r2SCAN+rVV10 run on Ba4SeS3 (P2/m) finished: mean vibrational wavenumber of the Ba sublattice = 91 cm^-1, mean vibrational wavenumber of the Se sublattice = 117 cm^-1, mean vibrational wavenumber of the S sublattice = 177 cm^-1
r2SCAN run on double perovskite NaBa2IO6 finished: formation energy from the elements = -2.00 eV/atom